Computed values

At the ωB97M-V/C-PCM//B3LYP-D4 level, the aqueous cleavage of the Si-O bond of Si(OH)2-O in the ring Si(OH)2O(SiH2O)4 (a cluster model of SiO2) by two HF (3 further explicit waters, etchant at 1 mol/L, its parts already together, associative path) (remark: this method missed its lab check) shows a Gibbs free energy of the reactant complex relative to the separated reactants at 25 °C of 36.1 kJ mol⁻¹, a ΔG‡(TS1) relative to separated reactants (Si–F formation + 2 H transfers, 25 °C) of 60.3 kJ mol⁻¹, a Gibbs free energy of the first intermediate (adduct) relative to the separated reactants at 25 °C of 47.0 kJ mol⁻¹, a ΔG of TS2 vs. separated reactants (H transfer, 25 °C) of 48.8 kJ mol⁻¹, a Gibbs energy ΔG of the 2nd intermediate (addition complex) relative to the infinitely separated reactants at 25 °C of 39.3 kJ mol⁻¹ and a relative Gibbs energy of the post-reaction complex (25 °C, separated reactants as zero) of 14.2 kJ mol⁻¹.
According to r²SCAN+rVV10//rev-vdW-DF2, the reaction Cu(dmap)2(g) + [Al(N(CH3)2)3]2(g) → Cu(s) + 2 Al(N(CH3)2)2(dmap)(g) + 2 CH3NCH2(g) + H2(g) (dmap: 1-dimethylamino-2-propoxide) (remark: this method missed its lab check, putting depositions too far uphill) has a reaction energy (electronic) of 0.69 eV, a reaction free energy at 200 °C with each gas at 1 bar of -2.09 eV, a reaction free energy at 300 °C with each gas at 1 bar of -2.59 eV and a reaction free energy at 400 °C with each gas at 1 bar of -3.09 eV.
According to harmonic transition-state theory on r²SCAN+rVV10//rev-vdW-DF2, the reaction Hf(HF)NF* → HfNF* + HF* on Hf/N-terminated HfN(100) (remark: the same calculation in rev-vdW-DF2 missed its lab check on barriers; freeing the products takes more than this barrier; a reactant or product has no intact minimum) has a log10 k_fwd (s⁻¹) at 200 °C of 8.1, a log10 k_fwd (s⁻¹) at 300 °C of 9.0 and a log10 k_fwd (s⁻¹) at 400 °C of 9.6.
At the LC-ωPBE-D3(BJ)/SMD//B3LYP-D4 level, the aqueous cleavage of the Ge-Si bond of Ge(SiH3)3-SiH3 (a cluster model of SiGe) by HF2⁻ with NH4⁺ (3 further explicit waters, etchant at 1 mol/L, its parts already together, direct path with no adduct) (remark: this method missed its lab check; ωB97M-V's barriers for Ge and SiGe are far above those from measured etch rates) shows a largest free energy barrier at 25 °C measured from the reactants or any preceding minimum of 196.4 kJ mol⁻¹ and a log10 of the pseudo-first-order Eyring rate constant per bond in s⁻¹ at 25 °C and 1 mol/L preassociated etchant of -21.6.